- ZrPtGe (space group F-43m): DFT-PBEsol unit-cell edge length a 6.133 angstrom, theoretical density 10.33 g/cm^3, average nearest-neighbour interatomic distance 2.656 angstrom, Pt–neighbour distance averaged over the 8 closest atoms 2.656 angstrom
- TaS2, sheet, two layers, parallel, S over Ta: r²SCAN+D3(BJ) unit-cell edge length a 3.368 angstrom, average nearest-neighbour interatomic distance 2.466 angstrom, thickness between the outermost atoms 9.090 angstrom, center-to-center interlayer distance 6.053 angstrom
- InSbTe3, isolated sheet, bilayer, 0° twist, Te over deeper-lying Te: PBE+D3(BJ) unit-cell edge length a 4.266 angstrom, average nearest-neighbour interatomic distance 2.980 angstrom, thickness between the outermost atoms 16.90 angstrom, center-to-center interlayer distance 9.798 angstrom
- Bi2Se2Te, sheet, two layers, turned 180°, Se over Te: PBE+D3(BJ) unit-cell edge length a 4.204 angstrom, average nearest-neighbour interatomic distance 2.940 angstrom, thickness between the outermost atoms 17.18 angstrom, center-to-center interlayer distance 9.879 angstrom
- AgIn (space group C2/m): DFT-PBEsol unit-cell edge length a 5.078 angstrom, lattice parameter b 3.493 angstrom, unit-cell edge length c 4.850 angstrom, theoretical density 9.157 g/cm^3, average nearest-neighbour interatomic distance 2.845 angstrom, interaxial angle β in the conventional cell 110.1 deg
- BaNi2As2 (space group C2/m): DFT-PBEsol unit-cell edge length a 12.10 angstrom, lattice parameter b 4.113 angstrom, unit-cell edge length c 4.143 angstrom, theoretical density 6.906 g/cm^3, average nearest-neighbour interatomic distance 2.528 angstrom, interaxial angle β in the conventional cell 109.3 deg
- ordered In0.5Ga0.5S, isolated sheet, 2L, θ = 0°, S-over-hollow registry: PBE+D3(BJ) unit-cell edge length a 3.727 angstrom, average nearest-neighbour interatomic distance 2.447 angstrom, thickness between the outermost atoms 12.84 angstrom, center-to-center interlayer distance 7.898 angstrom
- zirconium disulphide, isolated sheet, bilayer, parallel stacking, S over S: PBE+D3(BJ) unit-cell edge length a 3.637 angstrom, average nearest-neighbour interatomic distance 2.556 angstrom, thickness between the outermost atoms 9.191 angstrom, center-to-center interlayer distance 6.272 angstrom
- HfSeTe, isolated sheet, bilayer, parallel stacking, Te over Se: PBE+D3(BJ) unit-cell edge length a 3.808 angstrom, average nearest-neighbour interatomic distance 2.737 angstrom, thickness between the outermost atoms 10.42 angstrom, center-to-center interlayer distance 7.040 angstrom
- CdI2, sheet, two layers, turned 180°, I over I: PBE+D3(BJ) unit-cell edge length a 4.234 angstrom, average nearest-neighbour interatomic distance 2.999 angstrom, thickness between the outermost atoms 11.09 angstrom, center-to-center interlayer distance 7.608 angstrom
- GST-124, isolated sheet: rev-vdW-DF2 unit-cell edge length a 4.237 angstrom, average nearest-neighbour interatomic distance 2.981 angstrom, thickness between the outermost atoms 11.13 angstrom
- ordered NbAs0.25P0.75 (space group Cm): DFT-PBE unit-cell edge length a 11.99 angstrom, lattice parameter b 3.360 angstrom, unit-cell edge length c 6.788 angstrom, theoretical density 6.832 g/cm^3, average nearest-neighbour interatomic distance 2.551 angstrom, interaxial angle β in the conventional cell 106.4 deg
- ordered Sn0.25Si0.25Ge0.5 (space group P-4m2): DFT-PBE unit-cell edge length a 4.159 angstrom, unit-cell edge length c 5.932 angstrom, theoretical density 4.727 g/cm^3, average nearest-neighbour interatomic distance 2.514 angstrom, Sn–neighbour distance averaged over the 4 closest atoms 2.641 angstrom
- Sb2SeTe2, isolated sheet, 180°-twisted bilayer with Se directly above non-interfacial Te: PBE+D3(BJ) unit-cell edge length a 4.164 angstrom, average nearest-neighbour interatomic distance 2.949 angstrom, thickness between the outermost atoms 17.28 angstrom, center-to-center interlayer distance 9.996 angstrom
- BaAsBr (space group Cc): DFT-PBEsol unit-cell edge length a 9.663 angstrom, lattice parameter b 4.937 angstrom, unit-cell edge length c 9.638 angstrom, theoretical density 4.869 g/cm^3, average nearest-neighbour interatomic distance 2.919 angstrom, interaxial angle β in the conventional cell 119.9 deg
- indium(II) selenide, isolated sheet, bilayer, 180° twist, Se above a hollow site: PBE+D3(BJ) unit-cell edge length a 4.034 angstrom, average nearest-neighbour interatomic distance 2.663 angstrom, thickness between the outermost atoms 13.63 angstrom, center-to-center interlayer distance 8.258 angstrom